First-principles data

- SrIrCuZn in R3m, (11-20) surface, 10.7 Å film: optB88-vdW workfunction 3.74 eV
- RhRuCaC2 in I-4m2, No. 119: PET-OMAD-S (machine-learned potential) lowest ω_opt(Γ) (< 0 if imaginary) 77.91 cm^-1
- Sn2Cd2AgCu3Se8 in C2, No. 5: PBEsol mean bond length at the Cu site for 4-fold coordination 2.398 Å, mean bond length at the Ag site for 4-fold coordination 2.579 Å
- SnVS4 in Imma, No. 74, (110) face, 7.4 Å thick layer: LDA (remark: doubtful: it includes the strain energy of another functional's geometry) surface formation energy 0.38 J/m^2